Calculated properties

α-cristobalite SiO2(101) with 4.9 single silanols per nm², band of the antisymmetric C-H stretch of CH3 bonded to N (the highest in wavenumber of 3 such; one mode per cell) at the reacting site after the step O-H* + Hf(NEtMe)4 → O-Hf(NEtMe)3* + HNEtMe, 1.6 nm² cell
functional: rev-vdW-DF2
remark: not checked against measurements; the product may have lower forms
I_IR per cell (E ⊥ surface): 2.9 km/mol

otherwise clean Si(001)-2×1, band of the Ge-Cl stretch of Cl bonded to Ge (one mode per cell) at the reacting site before the step H* + Cl* → HCl(g) (at neighbouring atoms of two dimers in one row (Si-H and Ge-Cl)), 2.4 nm² cell
functional: PBEsol
remark: not checked against measurements
I_IR per cell (E ⊥ surface): 18 km/mol